Q: What does r²SCAN+U give for F5MgMn (P-1)?
A: The highest magnetic moment on any atom is 3.26 Bohr magnetons, the saturation magnetisation μ_0M_s is 0.00 T and the magnetic energy difference ΔE = E_other − EFM (lowest-energy other order) is -10 meV per magnetic atom.

Task: estimate the DFT (r2SCAN) result for In2LaMg2Pt (Cmcm).
Answer: crystallographic density Dx 7.03 g/cc, energy relative to competing phases 95 meV/atom, E_coh per atom 3.58 eV/atom and density of states at the Fermi level 0.38 per eV per atom